First-principles data

## Ni2LaP2 in No. 139, keeping the ZrNi2P2 lattice
r2SCAN results
remark: without LO-TO splitting
highest zone-center phonon frequency: 425 cm-1

## SnNi2Pd in No. 123
HSE06 results
remark: without LO-TO splitting
highest zone-center phonon frequency: 243 cm-1

## LiNaS in No. 216
PBEsol results
remark: without LO-TO splitting
highest zone-center phonon frequency: 265 cm-1

## PbSrCl4 in No. 123
PBEsol results
remark: without LO-TO splitting
highest zone-center phonon frequency: 207 cm-1